| formula | case | method | contribution of tellurium 5p atomic orbitals to the molecular orbital that loses an electron on vertical ionization [%] | root-mean-square radius of the orbital emptied on vertical ionisation [angstrom] |
|---|---|---|---|---|
| gaseous TeMe(SMe) | name: (methanethiolato)(methyl)tellurium | ωB97M-V//ωB97X-D3(BJ) | 91 | 1.7 |